Calculated properties

DFT (PBEsol) run on WRuIrCo (Pmmm), +0.75% uniaxial strain along [100] finished: longest distance from Ir to its first shell of neighbours = 2.668 Å, mean transverse strain = -0.247 %
DFT (r2SCAN) run on AlCuIr (#12), under an applied pressure of 4 GPa finished: longest distance from Ir to its first shell of neighbours = 2.997 Å, change in volume = -1.920 %
DFT (PBE) run on NiIrGe2 (#31), under biaxial strain of +3% in the (001) plane finished: longest distance from Ir to its first shell of neighbours = 2.984 Å, strain normal to the (001) plane = -3.441 %
DFT (r2SCAN) run on CoIrRuTa (#47), under biaxial strain of -0.5% in the (100) plane finished: longest distance from Ir to its first shell of neighbours = 2.695 Å, strain normal to the (100) plane = 0.543 %
DFT (PBE) run on FeIrNi2 (Pmm2), +1% uniaxial strain along [010] finished: longest distance from Ir to its first shell of neighbours = 2.670 Å, mean transverse strain = -0.361 %
DFT (PBE) run on IrRu3 (#25) finished: longest distance from Ir to its first shell of neighbours = 2.732 Å
DFT (r2SCAN) run on PdIrTi2Si4 (#6), uniaxial strain ∥ [010]: +0.75% finished: longest distance from Ir to its first shell of neighbours = 2.646 Å, mean transverse strain = -0.358 %
DFT (PBE) run on PtIr3 (#65), uniaxial strain ∥ [100]: +1.6% finished: longest distance from Ir to its first shell of neighbours = 2.792 Å, mean transverse strain = -0.431 %
DFT (PBEsol) run on Ir2Se3 (#60) finished: longest distance from Ir to its first shell of neighbours = 2.526 Å
DFT (r2SCAN) run on MoIrO5 (#38), under biaxial strain of -1.6% in the (001) plane finished: longest distance from Ir to its first shell of neighbours = 2.056 Å, strain normal to the (001) plane = 0.713 %
DFT (PBEsol) run on Ru4IrNi3 (Fmm2), -2% biaxial strain in the (010) plane finished: longest distance from Ir to its first shell of neighbours = 2.601 Å, strain normal to the (010) plane = 1.659 %
DFT (PBE) run on IrRu2HfO8 (#47), under biaxial strain of +4.5% in the (100) plane finished: longest distance from Ir to its first shell of neighbours = 2.047 Å, strain normal to the (100) plane = -2.765 %
DFT (PBE) run on SnIrO4 (#65), under biaxial strain of +1% in the (100) plane finished: longest distance from Ir to its first shell of neighbours = 2.037 Å, strain normal to the (100) plane = -0.343 %
DFT (LDA) run on IrWO4 (#65) finished: longest distance from Ir to its first shell of neighbours = 1.997 Å
DFT (r2SCAN) run on Cu3Ir (#65), under an applied pressure of 8 GPa finished: longest distance from Ir to its first shell of neighbours = 2.661 Å, change in volume = -3.632 %
DFT (PBE) run on Ni5Pd2IrSi8 (#6), uniaxial strain ∥ [100]: -0.75% finished: longest distance from Ir to its first shell of neighbours = 2.911 Å, mean transverse strain = 0.279 %